Calculated properties

1. cubic Y2O3 [Ia-3], Si on Y's site next to Zr on Y's site, charge +1, spin 1/2, on the Y site with 6 O at a mean 2.28 Å and the Y site with 6 O at a mean 2.28 Å, about C1 symmetry, nucleus: O with 1 Zr at 2.19 Å and 3 Y at 2.25 to 2.34 Å, 2.19 Å from the atom with the most spin: r2SCAN on HSE06 geometries (remark: this charge is never the stable one) quadrupole coupling eQVzz/h of ¹⁷O -1.16 MHz, net spin on the atom (in its Voronoi cell) 0.046 electrons
2. m-HfO2, Mg–Ta defect pair (Mg_Hf–Ta_Hf), charge -2, spin 1/2, about C1 symmetry, nucleus: O with 3 Hf at 2.11 to 2.26 Å and 1 Ta at 2.21 Å, 2.21 Å from the atom with the most spin: r2SCAN on HSE06 geometries (remark: the sign means little, as η is near 1) quadrupole coupling eQVzz/h of ¹⁷O 0.98 MHz
3. rutile GeO2 [P42/mnm], As on Ge's site next to Si on Ge's site, charge 0, spin 1/2, about C2v symmetry, nucleus: O with 2 Ge at 1.86 to 1.88 Å and 1 As at 1.95 Å, 1.95 Å from the atom with the most spin, mean of 2 alike: r2SCAN on HSE06 geometries (remark: this charge is never the stable one) quadrupole coupling eQVzz/h of ¹⁷O 8.07 MHz, net spin on the atom (in its Voronoi cell) 0.067 electrons
4. monoclinic ZrO2, vanadium-for-Zr substitution, charge -2, spin 3/2, about C1 symmetry, nucleus: O with 3 Zr at 2.10 to 2.23 Å and 1 V at 2.26 Å, 2.26 Å from the atom with the most spin: r2SCAN on HSE06 geometries quadrupole coupling eQVzz/h of ¹⁷O 0.43 MHz, net spin on the atom (in its Voronoi cell) 0.033 electrons
5. HfZrO4 [Pc], Ta-for-Hf substitution (Ta_Hf), polar orthorhombic phase, Hf and Zr in alternate (001) planes, charge -1, spin 1, about C1 symmetry, nucleus: O with 2 Zr at 2.03 to 2.17 Å and 1 Hf at 2.10 Å, 3.57 Å from the atom with the most spin: r2SCAN on HSE06 geometries quadrupole coupling eQVzz/h of ¹⁷O 1.32 MHz, net spin on the atom (in its Voronoi cell) 0.026 electrons
6. MgO, Ti–H defect pair (Ti_Mg–H_i), charge -1, spin 1, about C3v symmetry, nucleus: O with 6 Mg at 2.00 to 2.23 Å and 1 H at 2.05 Å, 3.74 Å from the atom with the most spin: r2SCAN on HSE06 geometries quadrupole coupling eQVzz/h of ¹⁷O 1.47 MHz, net spin on the atom (in its Voronoi cell) -0.007 electrons
7. rutile TiO2, Ta-for-Ti substitution (Ta_Ti), charge 0, spin 1/2, about C2v symmetry, nucleus: O with 3 Ti at 1.86 to 2.03 Å, 2.03 Å from the atom with the most spin, mean of 2 alike, the higher in isotropic coupling's size of 2 such: HSE06 (remark: the defect's images may have set the spin's place; the sign means little, as η is near 1) quadrupole coupling eQVzz/h of ¹⁷O 1.27 MHz, field-gradient asymmetry η 0.96
8. α-Al2O3, Ga–vacancy defect pair (Ga_Al–V_O), charge -1, spin 1/2, about C1 symmetry, nucleus: O with 4 Al at 1.83 to 2.00 Å, 2.9 Å from the atom with the most spin: r2SCAN on HSE06 geometries quadrupole coupling eQVzz/h of ¹⁷O 2.15 MHz, net spin on the atom (in its Voronoi cell) 0.031 electrons